Task: estimate the RPBE//rev-vdW-DF2 result for N2H4(a) → 2 NH2(a) over Mo(321).
Answer: reaction barrier measured from the adsorbed reactant 0.12 eV and apparent activation barrier, referenced to the gas-phase reactant -1.02 eV